| formula | case | functional | remark | Ga 2p core-level shift (CLS) from the mean Ga binding energy in the pristine film [eV] |
|---|---|---|---|---|
| amorphous InGaZnO₄ with a low mass density of 5.24 g cm⁻³ | Ga atom (neighbours O at 1.83, 1.83, 1.86 and 1.88 Å; nearest metal Ga at 2.97 Å; 3.51 Å from the defect) at interstitial H (charge +1; as a hydroxyl; nearest metals In at 2.6 Å, Zn at 2.6 Å, Ga at 2.7 Å, In at 2.8 Å and Zn at 2.8 Å) | r²SCAN ΔSCF | not checked against measurements; a learned potential made the glass; without the cell's charged background, about 0.2 eV higher per unit of positive charge | 0.17 |